First-principles data

compound; space group; theory; volume [Å³/atom]
LaLuPt2; Amm2; r2SCAN+SOC; 22.9